Calculated properties

[HISS] Si(110) with a SiO2 interlayer beneath HfO2, Si dangling bond (backed by three Si, a centre of the Pb family) near the interface, 0.8 Å into the Si from interface 4, the lower (110) face of Si against SiO2, total charge 0, reaction: Si• + H2 → Si-H + H (remark: one path at one site in one model; the released atom ends up bonded, not free; the same calculation in HSE06 missed its lab check): initial-state energy relative to the isolated neutral dangling bond and gas-phase H2 = 0.29 eV, transition-state energy, ETS, with the bare neutral dangling bond and H2 in the gas phase as the energy zero = 1.09 eV, EFS relative to neutral DB + H2(g) = 0.24 eV